DFT results

With r²SCAN+rVV10, we obtain for H2Se adsorbed on the hydroxylated α-Al2O3 (0001) surface (15.3 bridging OH nm⁻²) (intact molecule, surface coverage 0.73 nm^-2) a net Bader charge on the adsorbate of -0.05 e and a vacuum level shift on adsorption of 0.37 eV. Calculations on an isolated pair of neutral B and Bi atoms (lowest electronic state found, spin-unrestricted) with scalar-relativistic r²SCAN yield a net number of unpaired spins (2 Å apart) of 2. With r2SCAN, we obtain for Rh_i in monoclinic hafnium dioxide (N↑ − N↓ equivalent to 1 μB at q = +2 and 0 μB at q = +1) (remark: the host also self-traps holes; such energies were too low in their lab check) a vertical emission energy if radiative (hole capture at charge +1) of 0.68 eV and a vertical photoionization energy (hole release from charge +2) of 2.46 eV. Calculations on an O atom (bonded to 3 In; 3.90 Å from the defect) at an O vacancy holding one H (charge +1; as H on metal; the missing O was bonded to 3 In; nearest metals In at 2.0 Å, In at 2.3 Å, In at 2.4 Å, In at 3.1 Å and In at 3.6 Å) in amorphous In-Ga-Zn oxide (In:Ga:Zn = 10:1:1) with r2SCAN (remark: such values missed their lab check; a learned potential made the glass) yield a quadrupole coupling C_Q of ¹⁷O of 5.33 MHz and a field-gradient asymmetry η of 0.44.